Task: estimate the r2SCAN+rVV10 result for Ag$_3$Pd$_4$H$_3$ (R$\bar{3}$m, No. 166).
Answer: magnetic moment 0.0 μB per atom

Q: What does DFT-r2SCAN give for Mg3Ta6O11 (P-3m1)?
A: The magnetic moment is 0.0 μB per atom.

Q: What does r2SCAN with independent particles and HSE06's gap give for Nb$_3$Al$_5$O$_{12}$ (P$\bar{3}$c1, No. 165) (gap: HSE06, wavelength: 589, thickness: 500)?
A: The spread of the onset of absorption between polarisations is 2.10 eV, the absorption coefficient at 589 nm is 0.00 per μm, the limiting solar efficiency of a film 500 nm thick is 8.7 % and the electronic permittivity by independent particles is 5.68.

Q: What does revTPSS give for ZnNb$_{12}$Sb$_3$ (Fm$\bar{3}$, No. 202)?
A: The density is 8.97 g/cm³ and the states at Fermi level is 1.35 per eV per atom.

Q: What does DFT-r2SCAN give for CsSr2LaNi8P8 (P4/nmm)?
A: The bulk modulus is 74 GPa.

Q: What does DD-r2SCANH with spin-orbit coupling give for SnCs$_2$P$_2$ (Ibam, No. 72)?
A: The calculated band gap is 2.6 eV.

Q: What does AMSET without the carriers' screening of phonons (r2SCAN's bands fitted to HSE06's, with spin-orbit coupling) give for GaAuCd$_2$Te$_4$ (I$\bar{4}$, No. 82) (temperature: 600, bands: hse06, carriers: holes, doping: 19)?
A: The Seebeck coefficient with 10¹⁹ holes per cm³ at 600 K by AMSET is 355 μV/K, the peak power factor with holes at 600 K by AMSET is 15.1 μW/(cm K²), the peak power factor with holes at 600 K by AMSET along the best axis is 15.3 μW/(cm K²), the ratio of the best axis's peak power factor with holes at 600 K by AMSET to the worst axis's at that doping is 1.0 and the peak figure of merit with holes at 600 K for an assumed lattice is 0.60.

Task: estimate the DD-RSH-CAM result for AlBN$_2$ (P2, No. 3).
Answer: calculated band gap 4.3 eV